Computed values

PBEsol on r²SCAN geometries run on Pd₂Si (palladium silicide) (space group P6̄2m), Sb solute, rich limits set by the pure elements or spontaneous vacancies, ignoring other compounds (remark: the same calculation in r2SCAN missed its lab check; this route is in doubt) finished: equilibrium activation energy Q for diffusion via Pd vacancies in the Pd-rich limit, measured from its lowest-energy site = 6.00 eV, Si-rich equilibrium activation enthalpy of diffusion via V_Pd, with its most stable site as the zero of energy = 1.49 eV